compound, system, theory, remark, result
polar o-phase (Pca21) ZrO2 (011) film with 8 layers of metal ions and vacuum on both sides, "polar axis c, with 1 × (O replaced by NH) on each face per 38 Å² cell", one-shot HSE06 on r2SCAN+rVV10 orbitals and geometries, not checked against measurements; includes the effect of the field from its faces' net charge; it may have no barrier to the lower form; only metastable, "surface excess energy per unit area, averaged over the top and bottom surfaces and referenced to the crystal and free NH3 and H2O at 0 K 2.012 J/m2; energy measured from bulk monoclinic (P21/c) and reservoirs of free NH3 and H2O at 0 K 656.3 meV per cation"
polar o-phase (Pca21) Hf0.5Zr0.5O2 (011) film with 8 layers of metal ions and vacuum on both sides, "polar axis c, Hf and Zr in alternate planes, at +1.5% biaxial strain, bare", one-shot HSE06 on r2SCAN+rVV10 orbitals and geometries, not checked against measurements; includes the effect of the field from its faces' net charge; it may have no barrier to the lower form; only metastable, "slab excess energy over the equally strained bulk, divided by the combined area of both faces 1.726 J/m2; E_rel (ref. bulk m-phase, P21/c, at zero strain) 602.7 meV per cation"